Calculated properties

At the PBE level, NbTa5IrPt in Pmm2 (+1% biaxial strain in the (100) plane) shows a density of electronic states g(E) within roughly 0.2 eV on either side of the Fermi level of 0.742 states/eV per atom, a ΔE vs. the undeformed cell of 5.186 meV atom⁻¹ and a ⟨σ_∥⟩ (tension positive) of 4.834 GPa.